First-principles data

According to r2SCAN with half a core hole, an O atom (neighbours Ga at 1.90 Å (which has 4 O), Ga at 2.00 Å (5 O), In at 2.11 Å (5 O), Zn at 2.25 Å (5 O)) in a-InGaZnO<sub>4</sub> (pristine structure from quench run 3, 1 eV line broadening, absolute energy scale set by the measured peak of ZnO) (remark: such values missed their lab check; a learned potential made the glass) has an O K-edge absorption onset at a cross section of 0.25 Mb of 532.42 eV, a center of gravity of the O K-edge absorption from 528 to 548 eV of 538.88 eV, a position of the 1st of 2 absorption peaks at the O K edge of 534.4 eV and an O K-edge absorption peak energy (2nd of 2 peaks) of 538.1 eV.